DFT results

DFT (r2SCAN) run on NaCrWS₄ in P2/m, no. 10 finished: magnetization M = 0.22 μ_B/atom
PET-MAD-S 1.6 (machine-learned potential) run on Ge₂Si₃ in R3m, no. 160 finished: cell volume per atom = 21.1 A^3/atom
MACE-MPA-0 (machine-learned potential) run on InScSi₂O₇ in C2, no. 5 finished: formation enthalpy = -2.86 eV per atom
DFT-PBEsol run on tetragonal PbTiO₃ finished: softest optical mode frequency at q = 0 (negative if unstable) = 89.33 cm⁻¹, relative permittivity εr (electronic contribution, averaged over directions) = 7.186 [measured: electronic permittivity 6.25]
HSE06@PBE run on HfZr₂GeO₈ in I4̄, no. 82 finished: computed VBM–CBM gap = 6.24 eV
PET-MAD-S 1.6+D3(BJ) (machine-learned potential) run on BiSbSeTe₂ in R3m, no. 160, at 6 GPa finished: cell volume per atom = 28.0 A^3/atom
DFT (LDA) run on Pt₃NiSi₄ in Pm, no. 6 finished: density of states within about 0.2 eV of the Fermi energy = 0.259 states/eV per atom
DFT-PBE run on NbWO₄ in Cmmm, no. 65 finished: mass density = 8.094 g/cm³, mean nearest-neighbor separation = 2.009 Å, length of lattice vector a = 7.037 Å, b-axis length = 7.101 Å, c-axis lattice parameter = 2.798 Å, average W-site bond length (6 nearest neighbors) = 2.027 Å
GFN1-xTB (tight binding) run on Ga4Al3As7 in Cm, Cm order with 48% unlike pairs finished: incompressibility = 61 GPa
MACE-MPA-0 (machine-learned potential) run on HfSnS₄ in Cmmm, no. 65, (001) biaxial strain, ε = -2.4% finished: cell volume per atom = 22.4 A^3/atom
PET-OMat-S+D3(BJ) (machine-learned potential) run on GaAlBi₂ in P4̄m2, no. 115, uniaxially strained by +2% along [001] finished: softest optical mode frequency at q = 0 (negative if unstable) = 32.58 cm⁻¹
DFT-PBEsol run on Pb5SeTe4 in R-3m (remark: doubtful) finished: CBM effective mass = 0.12 m_e
MACE-MPA-0 (machine-learned potential) run on TaCuAl₂ in I4̄m2, no. 119 finished: C44 = 71.21 GPa, isotropic Poisson ratio (VRH) = 0.363
DFT (r2SCAN) run on RuIr₅ in C2/m, no. 12, uniaxially strained by -3.6% along [001] finished: density of states within about 0.2 eV of the Fermi energy = 0.794 states/eV per atom, energy relative to the unstrained structure = 38.67 meV per atom, uniaxial stress σ (positive in tension) = -25.23 GPa
r²SCAN+D3(BJ) run on Sn₂F₃I in Cmcm, no. 63 finished: computed minimum direct energy gap = 2.854 eV
rVV10 run on GeSiC2 in R3m finished: computed VBM–CBM gap = 0.50 eV
PET-OMat-S (machine-learned potential) run on Li₂VS₂ in P4̄m2, no. 115 finished: incompressibility = 35 GPa
SevenNet-0 (machine-learned potential) run on AgIn in P6̄m2, no. 187, uniaxially strained by +2% along [112̄0] finished: cell volume per atom = 21.6 A^3/atom
PET-OMat-S (machine-learned potential) run on ZrNbNi₂Si₄ in Pmmm, no. 47 finished: softest optical mode frequency at q = 0 (negative if unstable) = -169.4 cm⁻¹
PW91 run on W5MoN6 in Pmm2, +2.25% shear strain between [010] and [001] finished: density of states within about 0.4 eV of the Fermi energy = 0.469 states/eV per atom
DFT-PBEsol run on TiMoC in P3m1, +0.5% uniaxial strain along [0001] finished: cell volume per atom = 12.3 A^3/atom
DFT-PBEsol run on Fe₂NCl in P3m1, no. 156 finished: mass density = 5.238 g/cm³, mean nearest-neighbor separation = 1.964 Å, length of lattice vector a = 3.145 Å, c-axis lattice parameter = 5.964 Å, Fe-site bond distance averaged over the first neighbor shell = 1.820 Å
DFT-PBE run on TaVO₅ in P2₁/m, no. 11 finished: shortest O–X distance (X in the first shell) = 1.604 Å, largest O–ligand distance in the first coordination shell = 2.014 Å
RPBE run on Ba3Ti2PbO9 in Cmmm finished: computed minimum direct energy gap = 1.040 eV